Computed values

At the DFT-PBEsol level, MgNiC2 (P4/nmm, no. 129) shows a V/N of 10.2 Å³/atom.
At the DFT (LDA) level, PbCdSnTe3 (P3m1, no. 156) (+1.2% (0001) biaxial strain) shows a computed band gap of 0.00 eV.
According to DFT (r2SCAN), PdAu5In2 (Pmm2, no. 25) has an electronic DOS in a window of about ±0.2 eV centered on the Fermi energy of 0.300 states/eV per atom.
According to hybrid DFT (HSE06), Cs2PbTe2 (Ibam, no. 72) (remark: doubtful) has an electron effective mass of 1.11 mₑ.
At the DFT (r2SCAN) level, CaBi2ZrO6 (R3) (at 8 GPa) shows an absorption edge at α = 10 μm⁻¹ of 3.625 eV, a reflectance (589 nm) of 18.05 %, a refractive index at 589 nm of 2.478, an extinction coefficient at 589 nm of 0.000, a refractive index at 193 nm of 2.442 and an extinction coefficient at 193 nm of 1.599.
At the DFT-PBEsol level, La4Pd3Rh (P-1, no. 2) (+2% (001) biaxial strain) shows an electronic DOS in a window of about ±0.4 eV centered on the Fermi energy of 0.694 states/eV per atom, an E_strain of 4.938 meV atom⁻¹ and a ⟨σ∥⟩ (tension positive) of 1.627 GPa.
At the DFT (LDA) level, NbW2S6 (Cm, no. 8) (remark: doubtful: it includes the strain energy of another functional's geometry) shows a formation enthalpy of -1.11 eV/atom.
According to DFT (r2SCAN), MgCd2Se3 (P3m1) has a computed band gap of 1.52 eV.
According to hybrid DFT (HSE06), Cs2IrCl2Br4 (I4/mmm, no. 139) (remark: doubtful) has a computed band gap of 0.87 eV.
At the DFT-PBEsol level, WCo2Zn (P4/mmm, no. 123) shows a V/N of 12.0 Å³/atom.
At the DFT (r2SCAN) level, SrAu2Zn2 (P4/nmm, no. 129) shows an electronic DOS in a window of about ±0.2 eV centered on the Fermi energy of 0.432 states/eV per atom.
According to MACE-MPA-0 (machine-learned potential), KBi2 (Fd-3m, no. 227) has a formation enthalpy of -0.28 eV/atom.
According to DFT-PBEsol, Pb3CdSe2Te2 (R-3m) (-1.5% biaxial strain in the (11-20) plane) has a harmonic average of the effective mass of holes over crystal directions of 0.388 mₑ, an E_strain of 3.174 meV atom⁻¹ and a ⟨σ∥⟩ (tension positive) of -1.157 GPa.
According to DFT (r2SCAN), HfSb (P63/mmc, no. 194) has a formation enthalpy of -0.54 eV/atom.
At the HSE06+D3 level, C8H2Cl4O4 (C2/m, no. 12) (at 1.5 GPa) (remark: doubtful) shows an electron effective mass of 2.00 mₑ.
At the DFT (LDA) level, FeB (iron monoboride) (Cmcm, no. 63) (ε_[010] = +1.5%, uniaxial) shows a M_orb for the most magnetic atomic species of 0.041 μB.
According to BEEF-vdW, RhCu2Al3 (P-3m1, no. 164) (remark: without LO-TO splitting) has a highest phonon wavenumber at q = 0 (without LO–TO splitting) of 301 cm^-1.
According to GAM, 3R-silver indium oxide (-1% (11-20) biaxial strain) (remark: doubtful) has a harmonic average of the effective mass of holes over crystal directions of 1.717 mₑ.
According to DFT (LDA), Ti3Cu2In3 (P-62m) has a computed band gap of 0.00 eV.
At the DFT (r2SCAN) level, SmSeF (R-3m, no. 166) shows a largest local magnetic moment (spin contribution) of 4.993 μB.
According to EAM (force field), L12 PtCo3 has a GH of 54.65 GPa, a Hill-averaged Young's modulus of 149.8 GPa, an elastic modulus C11 of 229.2 GPa, an elastic modulus C12 of 175.5 GPa, an elastic modulus C44 of 87.62 GPa and a VRH Poisson's ratio of 0.371.
According to DFT-PBEsol, MgGa2Se4 (P-42m) (remark: without LO-TO splitting) has a highest phonon wavenumber at q = 0 (without LO–TO splitting) of 300 cm^-1.
At the MACE-MPA-0 (machine-learned potential) level, SiN2O7 (P63/m, no. 176) shows a V/N of 10.2 Å³/atom.
At the DFT (r2SCAN) level, PtCu5Al4 (P3m1, no. 156) (biaxially strained by -3.6% in the (0001) plane, cell otherwise fixed) shows an electronic DOS in a window of about ±0.2 eV centered on the Fermi energy of 0.280 states/eV per atom, an E_strain of 41.21 meV atom⁻¹ and a ⟨σ∥⟩ (tension positive) of -14.94 GPa.